Simulation summary

crystal  case  functional  remark  infrared intensity (per cell, field normal to the surface) [km/mol]
α-cristobalite SiO2(101) surface with 2.4 trimethylsiloxy and 2.4 OH groups per nm²  band of the O-H stretch of OH bonded to Si (2 modes per cell) at the reacting site before the step O-H* + HfCl4 → O-HfCl3* + HCl, computational cell 1.6 nm² in area  r2SCAN+rVV10  not checked against measurements; one of several forms of this termination  12
(2×1)-reconstructed Si(001) with all other surface sites left bare  band of the Ge-H stretch of GeH bonded to Ge and two Si (one mode per cell) at the reacting site before the step Cl* + H* → HCl(g) (at the two atoms of one dimer (Ge-Cl and Ge-H)), computational cell 2.4 nm² in area  r2SCAN+rVV10  not checked against measurements  17
(0001) surface of β-Si3N4 bearing 6.0 NH2 and 6.0 NH per square nanometer  band of the N-H stretch of hydrogen-bonded NH2 bonded to Hf and Si (one mode per cell) at the reacting site after the step N-H* + HfI4 → N-HfI3* + HI, computational cell 1.5 nm² in area  PBEsol  not checked against measurements; the product may have lower forms  26